| Formula | Symmetry | Method | Complexity factor of the holes in HSE06 | Hole mass in HSE06, in the lightest direction [mₑ] | Hole mass in HSE06, in the heaviest direction [mₑ] | Least vertical distance from the holes' band to the next, near its edge, in HSE06 [eV] | Assured complexity factor of the holes in HSE06 | Assured density-of-states mass of the holes in HSE06 [mₑ] |
|---|---|---|---|---|---|---|---|---|
| ZnBeGe2N4 | I-4 | hybrid DFT (HSE06) | 3.2 | 0.81 | 0.99 | 0.01 | 3.2 | 1.89 |